{"formula": "ZnN₂O₆", "sg": "#205", "case": "+3% uniaxial strain along [111]", "xc": "DFT (PBEsol)", "computed band-gap energy [eV]": 3.33}
{"formula": "ZnHgFeCr", "sg": "#99", "case": "at 6 GPa", "xc": "RPBE", "remark": "not the ground state; doubtful: it relaxed to a cell whose proportions differ from the given one's by over 8%", "cell volume per atom [Å³ per atom]": 15.4}
{"formula": "NbWO4", "sg": "I-4m2", "xc": "MS2", "density of states within about 0.2 eV of the Fermi energy [states/eV per atom]": 0.235}
{"formula": "SnSi₃C₂Ge₂", "sg": "#6", "xc": "r2SCAN meta-GGA", "ΔEf [eV per atom]": 0.25}
{"formula": "zinc-blende cuprous bromide", "xc": "GW (G0W0 from PBE)", "computed band-gap energy [eV]": 1.31, "lab value": "band gap 3.08 eV (cubic (Td), single crystal, direct)"}
{"formula": "SnVTl₄F₁₂", "sg": "#164", "xc": "MACE-MPA-0 (machine-learned potential)", "incompressibility [GPa]": 25}
{"formula": "Cd₂MgPAs", "sg": "#156", "case": "+3.6% uniaxial strain along [11-20]", "xc": "DFT (PBEsol)", "E_strained − E_unstrained [meV/atom]": 4.463, "σ_uniaxial (tensile > 0) [GPa]": 1.871}
{"formula": "Sr2NbTiO6", "sg": "P4/mmm", "xc": "DFT (PBEsol)", "D_calc [g/cm^3]": 5.502, "mean nearest-neighbor separation [Å]": 2.124, "cell length a [Å]": 3.963, "unit cell dimension c [Å]": 7.916, "mean bond length between the Nb site and its 6 nearest neighbours [Å]": 1.985}
{"formula": "Mg₃STe₂", "sg": "#119", "xc": "DFT (PBE)", "ΔEf [eV per atom]": -1.02}
{"formula": "yttrium niobate", "sg": "#119", "xc": "DFT (PBEsol)", "frequency of the lowest Γ-point optical mode (negative values denote imaginary frequencies) [1/cm]": -157.4}
{"formula": "ordered Si₀.₅Ge₀.₅O₂", "sg": "#4", "xc": "B3LYP", "computed band-gap energy [eV]": 6.66}
{"formula": "SnGeSi₂O₈", "sg": "#44", "case": "+1.5% uniaxial strain along [010]", "xc": "PET-MAD-S 1.6 (machine-learned potential)", "cell volume per atom [Å³ per atom]": 9.4}